DFT results

r2SCAN run on Rh2O3(II)-type gallium sesquioxide, +2% (100) biaxial strain, out-of-plane dimension fixed finished: minimum optical phonon frequency ω_min at the Γ point (imaginary modes negative) = 124.1 cm^-1, one-third of the trace of the high-frequency dielectric tensor = 4.344, zero-frequency electronic refractive index (directional average) = 2.084; vs lab value: unstrained Ga2O3 (β, C2/m): electronic permittivity = 3.57, refractive index = 1.9 (approximate, near infrared)
HSE06 run on CaPb3Ga4O10 in P1 finished: calculated bandgap energy = 2.7 eV
PBEsol run on ordered Cd0.2Hg0.8Se in I-4, no. 82 finished: modulus of rigidity (Hill average) = 14.45 GPa, Young's modulus E in the Hill approximation = 39.64 GPa, stiffness matrix element C11 = 67.04 GPa, stiffness matrix element C12 = 41.28 GPa, stiffness matrix element C13 = 46.45 GPa, stiffness matrix element C33 = 61.75 GPa
PBEsol run on Al2NP in Pmn2_1, no. 31 finished: bulk modulus = 119 GPa
PET-OMAD-S (machine-learned potential) run on ordered Mg2Sn0.75Ge0.25 in Pm-3m, no. 221 finished: bulk modulus = 40 GPa
PET-OMAD-S (machine-learned potential) run on ordered Mg0.5Cd0.5Se0.25Te0.75 in Fmm2, no. 42 finished: E_f = -0.7 eV per atom
HSE06 run on LiSrCuF6 in P312, no. 149 (remark: without LO-TO splitting) finished: top zone-centre optical mode = 525 cm^-1
r2SCAN run on ZrS3 in P21/m, +1% uniaxial strain along [100] finished: calculated bandgap energy = 1.5 eV; vs lab value: unstrained ZrS3 (ZrSe3 type, P21/m): optical gap = 2.2 eV (optical absorption)